First-principles data

DFT (r2SCAN) predicts that LaCoO3 [P-1] has a hole mass in the lightest direction of 3.04 mₑ, a hole mass in the heaviest direction of 6.33 mₑ, a density-of-states mass of the holes of 7.20 mₑ, a holes' distance to the next band at their edge of 0.39 eV, a holes' least distance to the next band, among the states near their edge of 0.02 eV and a distance from the holes' edge to the other spin's of 0.09 eV.